Calculated properties

Calculations on Fe migration by the vacancy mechanism in Ti2N (P42/mnm) (on Ti's site, paired with a vacancy of Ti) with DFT-r2SCAN (remark: not checked against measurements; activation energies built on it missed their lab check) yield an in-plane migration barrier, (001) plane of 2.38 eV, an upper-bound activation energy for migration in three dimensions of 2.39 eV and an energy of the highest solute–vacancy exchange transition state above the lowest-energy solute–vacancy pair of 1.64 eV.